| crystal | symmetry | functional | result |
|---|---|---|---|
| NbAlMg2O6 | Fm-3m | HSE06 hybrid DFT | calculated smallest direct gap 3.157 eV |
| Al2CdO4 | P-42m | HSE06 hybrid DFT | calculated smallest direct gap 4.161 eV; G_VRH 42.89 GPa; VRH Young's modulus 114.5 GPa; C11 146.3 GPa; C12 114.7 GPa; C13 82.10 GPa |